Calculated properties

At the r²SCAN level, W3B2C2(21-30) surface (space group P6_3/mmc) shows a workfunction of 4.76 eV.

At the r²SCAN level, Na2Pt3Sb(10-12) surface (space group P6_3/mmc) shows a workfunction of 3.50 eV.

At the r²SCAN level, SrAuAl4(010) surface (space group Cmcm) shows a workfunction of 3.99 eV.

At the r²SCAN level, C40 titanium disilicide(11-21) surface (space group P6_222) shows a workfunction of 4.12 eV. In the lab, TiSi2 (Fddd) shows a work function of 4 eV (approximate mid-value of reported values).